Simulation summary

| Crystal | Symmetry | Case | Theory | Result |
|---|---|---|---|---|
| monoclinic YScIn2N4 | Cm | (100) plane strained biaxially by -2% | r2SCAN | a-axis lattice constant 11.10 angstrom; cell length b 3.261 angstrom; length of lattice vector c 5.596 angstrom; ρ 6.963 g cm⁻³; average nearest-neighbor distance ⟨d_NN⟩ 2.280 angstrom; d_min(N–first shell) 2.228 angstrom |
| monoclinic ordered FeGa1.5Al1.5 | P2/m | (001) plane strained biaxially by +0.5% | PET-OMat-S (machine-learned potential) | total energy per atom referenced to zero strain 0.465 meV/atom; mean biaxial stress (tension positive) 0.941 GPa |